Computed values

CuRh4Ni4 (No. 139); r2SCAN with spin–orbit coupling; magnetocrystalline anisotropy energy per unit volume: 4.00 MJ/m³; MAE: 0.35 meV per magnetic atom; μ₀H_a: 14 T; κ (magnetic hardness): 3.02; upper limit of the energy product: 110 kJ/m³; spin-only magnetisation: 0.74 T